First-principles data

* Zn$_2$SnRb$_2$Te$_4$ (space group C2/m, no. 12): PBEsol bulk modulus 23 GPa
* Zn$_2$AuCa (space group Cmcm, no. 63): PBEsol bulk modulus 73 GPa
* Ni$_2$Co$_2$Ru$_3$Fe (space group Fmm2, no. 42): PET-OMat-S (machine-learned potential) bulk modulus 176 GPa
* AlCrTaC (space group P-6m2, no. 187): PET-OMat-S (machine-learned potential) bulk modulus 158 GPa